DFT results

HgRu2Si (space group No. 123), +1.2% uniaxial strain along [110] by DFT (PBEsol) -> density of states N(E) averaged over approximately E_F ± 0.2 eV 1.078 states/eV per atom, average Fermi velocity 3.120 10⁵ m/s, strain energy per atom 1.225 meV/atom, σ (uniaxial, tension positive) 2.522 GPa
CaP2Pt2 (space group No. 139) by r2SCAN meta-GGA -> density of states N(E) averaged over approximately E_F ± 0.2 eV 0.345 states/eV per atom